Simulation summary

With r²SCAN, we obtain for Be2Gd2O5 in C2/c, #15 a volume of 10 Å³ per atom.